Computed values

At the r²SCAN level, orthorhombic Sc<sub>4</sub>HfP<sub>5</sub> (Immm) shows a resistivity–mean free path product along the worst axis of 37.3 ×10⁻¹⁶ Ω m².
According to r²SCAN, tetragonal SrPdAuIn<sub>2</sub> (P4/nmm) has a Pd–In nearest-neighbor distance of 2.66 Å, an Au–In nearest-neighbor distance of 2.72 Å and a Sr–Pd nearest-neighbor distance of 3.55 Å.
At the r²SCAN level, Pr2Fe2Si2C (C2/m) shows a 11 component of the elastic stiffness tensor in Voigt notation of 199 GPa, a 12 component of the elastic stiffness tensor in Voigt notation of 30.8 GPa, a 13 component of the elastic stiffness tensor in Voigt notation of 29.5 GPa, a 22 component of the elastic stiffness tensor in Voigt notation of 212 GPa, a 23 component of the elastic stiffness tensor in Voigt notation of 69.0 GPa and a 33 component of the elastic stiffness tensor in Voigt notation of 154 GPa.
According to r²SCAN, tetragonal V<sub>8</sub>Zn (I4/mmm) has a magnetic moment of 0.0 Bohr magnetons per atom.
According to r²SCAN, tetragonal Y<sub>5</sub>Al<sub>2</sub>As (I4/mcm) has an electron count per formula unit in the interstitial region of 0.10.
According to r²SCAN, BaAg2 (P6/mmm) has a C<sub>abs</sub>/V of a small sphere in water (400–700 nm) of 35 μm²/μm³ and a C<sub>abs</sub>/V of a small sphere in water (700–1350 nm) of 7.7 μm²/μm³.
According to r²SCAN, tetragonal Ba<sub>2</sub>Zn<sub>3</sub>InAl<sub>4</sub> (P-4m2) has a C<sub>abs</sub>/V of a small sphere in water (400–700 nm) of 14 μm²/μm³ and a C<sub>abs</sub>/V of a small sphere in water (700–1350 nm) of 7.0 μm²/μm³.
At the r²SCAN level, orthorhombic MgFeIn<sub>4</sub> (Pmma) shows a cell volume per atom of 22 Å^3/atom.
According to r²SCAN, tetragonal Ni<sub>3</sub>Cu (I4/mmm) has a ΔH<sub>f</sub> of 0.1 eV per atom.
According to HSE06, monoclinic Na<sub>2</sub>MnTe<sub>3</sub> (C2/m) has a calculated band-gap energy of 0.0 eV.
At the r²SCAN level, Y2In3 (Fdd2) shows a resistivity–mean free path product along the worst axis of 34.7 ×10⁻¹⁶ Ω m².
According to r²SCAN, orthorhombic WCoRuIr (Pmmm) has a magnetic moment of 0.0 Bohr magnetons per atom.
According to r²SCAN, triclinic Pd<sub>4</sub>Cu<sub>2</sub>Al (P1) has a density of states at the Fermi level of 0.32 per eV per atom.
According to r²SCAN, trigonal SrAgIrF<sub>6</sub> (P-31c) has a 4d orbital population per Ag atom (occupied states) of 9.9, an occupied Ag 4d band center relative to the valence band maximum of -1.73 eV, a 5d orbital population per Ir atom (occupied states) of 6.9, an occupied Ir 5d band center relative to the valence band maximum of -1.91 eV, a 2p orbital population per F atom (occupied states) of 5.6 and an occupied F 2p band center relative to the valence band maximum of -5.03 eV.
According to r²SCAN, MgRh2IrO6 (R3) has a bulk modulus B of 219 GPa.
At the r²SCAN level, VCrIr6 (P-6m2) shows a 3d orbital population per V atom (occupied states) of 3.9, a V 3d-band center vs. E<sub>F</sub> (occupied states) of -2.62 eV, a 3d orbital population per Cr atom (occupied states) of 5.1, a Cr 3d-band center vs. E<sub>F</sub> (occupied states) of -2.61 eV, a 5d orbital population per Ir atom (occupied states) of 7.8 and an Ir 5d-band center vs. E<sub>F</sub> (occupied states) of -3.95 eV.
At the r²SCAN level, Zr3Pd3ZnIn2 (Amm2) shows a R at λ = 450 nm of 51 %, a R at λ = 550 nm of 57 %, a R at λ = 633 nm of 56 % and a R at λ = 650 nm of 56 %.
At the r²SCAN level, monoclinic potassium yttrium carbonate (C2/c) shows a dE_g/dP of 45.2 meV/GPa, a calculated bandgap volume deformation potential α<sub>V</sub> of -2.58 eV, a calculated change in the smallest direct energy gap per unit volumetric strain of -2.58 eV and a B of 57.0 GPa.
At the r²SCAN+rVV10 level, monoclinic C<sub>6</sub>H<sub>4</sub>Cl<sub>2</sub>O<sub>2</sub>S (P2<sub>1</sub>/c) shows a ΔH<sub>f</sub> of -0.2 eV per atom.
At the r²SCAN level, tetragonal La<sub>2</sub>Pd<sub>4</sub>InSn<sub>3</sub> (P-4m2) shows a ΔH<sub>f</sub> of -0.9 eV per atom.
At the r²SCAN shifted to the HSE06 gap level, orthorhombic pentasodium aluminate (Pbca) shows a direct optical absorption onset E<sub>onset</sub> at 1 μm⁻¹ of 4.60 eV, a calculated onset energy in excess of the band gap E<sub>g</sub> of 0.43 eV, a direct optical absorption onset E<sub>onset</sub> at 10 μm⁻¹ of 5.05 eV, an α at 589 nm (direct transitions only) of 0.00 per μm and an ideal solar conversion efficiency of a 0.5 micron thick PV cell without phonon-assisted absorption of 0.0 %.
According to r²SCAN, orthorhombic Co<sub>3</sub>Rh<sub>5</sub> (Cmmm) has a mean Bader atomic volume of cobalt of 10.4 Å3 and a mean Bader atomic volume of rhodium of 14.6 Å3.
According to r²SCAN, YHfIrO6 (P-31c) has a 2p orbital population per O atom (occupied states) of 4.9 and an occupied O 2p band center relative to the valence band maximum of -3.66 eV.
At the r²SCAN level, triclinic Ag<sub>2</sub>VO<sub>2</sub>(AsO<sub>4</sub>) (P-1) shows a 11 component of the elastic stiffness tensor in Voigt notation of 183 GPa, a 12 component of the elastic stiffness tensor in Voigt notation of 63.3 GPa, a 13 component of the elastic stiffness tensor in Voigt notation of 42.4 GPa, a 22 component of the elastic stiffness tensor in Voigt notation of 108 GPa, a 23 component of the elastic stiffness tensor in Voigt notation of 39.5 GPa and a 33 component of the elastic stiffness tensor in Voigt notation of 77.8 GPa.